First-principles data

Compound  Case  Functional  Remark  Mean strain-clamped static permittivity, electronic plus ionic  Lowest principal static κ at fixed strain  Intermediate principal static dielectric constant at constant strain  Highest principal static k value at fixed strain
Be-doped tetragonal (P42/nmc) HfO2 with Be on 6.25% of cation sites and compensating vacancies on 3.12% of O sites  σ = 0, single SQS configuration, Hf30Be2O62  HSE06 hybrid DFT  the same calculation in r2SCAN+rVV10 missed its lab check; the tetragonal cell is distorted, and is tetragonal only on average  31.0  21.3  28.5  43.3